We ran DFT (PBEsol) on RbNaO (space group R-3m, no. 166) (remark: doubtful: it relaxed to a cell whose proportions differ from the given one's by over 8%) and found that its electron effective mass m* is 0.33 m0.
When InAlMo2O8 (space group P-3m1, no. 164) is calculated with MVS (remark: doubtful), the electron effective mass m* is 2.33 m0.
When InAl4P4As (space group R3m, no. 160) is calculated with DFT (PBEsol), the electron effective mass m* is 0.33 m0.
We ran SCAN+rVV10 on Ba3Ca3Bi2SbH3 (space group R32, no. 155) and found that its electron effective mass m* is 0.29 m0.
When BaSrSeTe (space group R3m, no. 160) is calculated with SCAN, the electron effective mass m* is 0.39 m0.
When Ca5MgS6 (space group C2/m, no. 12) is calculated with r2SCAN+D3(BJ)-ATM (remark: doubtful), the electron effective mass m* is 0.43 m0.
We ran DFT-LDA on Ag2SiSe2Te (space group Cmc21, no. 36) and found that its electron effective mass m* is 0.08 m0.
We ran DFT-LDA on AgInSnS4 (space group I-4) and found that its electron effective mass m* is 0.14 m0.